## wurtzite CuCl [P63mc], -1% biaxial strain in the (0001) plane
GGA-PBE results
theoretical band gap: 0.56 eV
measured: unstrained CuCl (γ): band gap 3.4 eV (direct)

## 2H-silver gallium oxide [P63/mmc]
PW91 results
theoretical band gap: 0.58 eV
measured: AgGaO2 (β, cristobalite type): band gap 2.18 eV

## Al3As2Sb [Imm2], +1% uniaxial strain along [010]
GGA-PBE results
theoretical band gap: 1.02 eV

## TaMoGeSi3 [Amm2], -1.5% (001) biaxial strain
GGA-PBEsol results
theoretical band gap: 0.00 eV